## monoclinic K₂CrSnBr₆ (P2₁/c, no. 14)
r2SCAN+U+rVV10 results
Sn 5p electron count per atom (filled states): 1.5
Br 4p electron count per atom (filled states): 5.5
Br 4p-band center vs. VBM (occupied states): -3.39 eV

## orthorhombic InVO₄ (Pnc2, no. 30)
r2SCAN results
In 5s electron count per atom (filled states): 0.5
In 5s-band center vs. VBM (occupied states): -5.00 eV
In 5p electron count per atom (filled states): 0.6
In 5p-band center vs. VBM (occupied states): -3.46 eV
V 3d electron count per atom (filled states): 2.9
V 3d-band center vs. VBM (occupied states): -3.34 eV

## Ba8Au2P (C2/m)
r2SCAN results
Ba 5p electron count per atom (filled states): 6.0
mean energy of the filled barium 5p states measured from the Fermi level: -14.63 eV
Au 5d electron count per atom (filled states): 9.9
mean energy of the filled gold 5d states measured from the Fermi level: -4.66 eV
P 3p electron count per atom (filled states): 5.0
mean energy of the filled phosphorus 3p states measured from the Fermi level: -2.15 eV

## orthorhombic Co₂Ni₅Rh (Pbam, no. 55)
r2SCAN results
Co 3d electron count per atom (filled states): 7.7
mean energy of the filled cobalt 3d states measured from the Fermi level: -3.04 eV
Ni 3d electron count per atom (filled states): 8.8
mean energy of the filled nickel 3d states measured from the Fermi level: -2.37 eV
Rh 4d electron count per atom (filled states): 8.4
mean energy of the filled rhodium 4d states measured from the Fermi level: -3.34 eV